a missing C atom near the interface of SiO2 on the polar faces of 4H-SiC (depth 0.6 Å in 4H-SiC from interface 2, C-face (000-1) 4H-SiC/SiO2, 4-fold Si-coordinated site) was studied in HISS (remark: one site in one model; shallow levels aren't counted; the defect moves or rebonds away from this site), where its trap charge state in equilibrium with E_F at E_v of 4H-SiC equals 2 e and its stable charge state for E_F at the 4H-SiC conduction band minimum equals -2 e.